Computed values

compound	case	functional	remark	NQCC C_Q for ²H [MHz]	EFG tensor asymmetry
amorphous gallium-zinc oxide (5:1 Ga:Zn)	H atom (neighbours Ga at 1.71 Å (which has 5 O), Ga at 1.82 Å (4 O); nearest O at 2.40 and 2.58 Å) at an O vacancy holding two H (charge 0; as two H on metals; the missing O was bonded to 3 Ga; nearest metals Ga at 1.7 Å, Ga at 1.9 Å, Ga at 2.1 Å, Zn at 2.9 Å and Ga at 3.0 Å)	r²SCAN	such values missed their lab check, which had only other elements; a learned potential made the glass; the sign means little, as η is near 1	-0.036	0.94
amorphous indium-gallium oxide (2:1 In:Ga)	H atom (neighbours In at 1.85 Å (which has 5 O), In at 2.05 Å (5 O), In at 2.13 Å (6 O); nearest O at 2.39 and 2.40 Å) at interstitial H (charge -1; as H on metal; nearest metals In at 1.8 Å, In at 2.0 Å, In at 2.1 Å, Ga at 3.2 Å and In at 3.5 Å)	HSE06 on r2SCAN geometries	such values missed their lab check, which had only other elements; a learned potential made the glass; usually not the lowest form at this charge; the sign means little, as η is near 1	-0.045	0.91